UPdCaO6 (P-31c); DFT-r2SCAN; distance to the convex hull 79 meV atom⁻¹; cohesive energy of the solid 5.58 eV per atom; mass density 6.41 g/cm³; energy of formation including the spin-orbit interaction -2.423 eV per atom
C14H16N6NiO4S2 (P-1); r2SCAN+rVV10; ∂E_g/∂p -91.4 meV/GPa; calculated change in band gap per unit volumetric strain 1.33 eV; calculated derivative of the smallest direct gap with respect to ln V 1.52 eV; normalized volume derivative of the magnetic moment, (V/M)(dM/dV) 0.01; hydrostatic bulk modulus 14.5 GPa
SrRbH2F (P4/mmm); DFT-r2SCAN; electric field gradient (EFG) V_zz at rubidium nuclei -0.58 ×10²¹ V/m²; EFG asymmetry parameter η at the Rb site 0.00; absolute value of the nuclear quadrupole coupling constant of rubidium 1.87 MHz; highest pure quadrupole resonance frequency of rubidium 0.934 MHz; electric field gradient (EFG) V_zz at strontium nuclei -3.67 ×10²¹ V/m²; EFG asymmetry parameter η at the Sr site 0.00
PuTl2CsI6 (R3); r2SCAN+U; ΔH_f -1.25 eV per atom
Ga4CuTi5 (P4/mmm); DFT-r2SCAN; first-neighbor distance r(Ti–Cu) 2.69 Å; nearest-neighbour Ga–Ga distance 2.79 Å; first-neighbor distance r(Ti–Ga) 2.79 Å; nearest-neighbour Ti–Ti distance 2.79 Å
LiRb2As (Cmcm); DFT-HSE06; calculated smallest direct band-gap energy E_g,dir 1.37 eV; calculated band-gap energy (incl. SOC) 1.28 eV
LiVF3 (R3c); r2SCAN+U; electric field gradient (EFG) V_zz at lithium nuclei 0.087 ×10²¹ V/m²; EFG asymmetry parameter η at the Li site 0.00; absolute value of the nuclear quadrupole coupling constant of lithium 0.084 MHz; highest pure quadrupole resonance frequency of lithium 0.042 MHz; electric field gradient (EFG) V_zz at vanadium nuclei 0.07 ×10²¹ V/m²; EFG asymmetry parameter η at the V site 0.00
Nb2SrKO6F (Immm); DFT-r2SCAN; first-neighbor distance r(Nb–O) 1.76 Å; first-neighbor distance r(Nb–F) 2.41 Å; first-neighbor distance r(Sr–F) 2.63 Å; first-neighbor distance r(Sr–O) 2.63 Å; first-neighbor distance r(K–O) 2.76 Å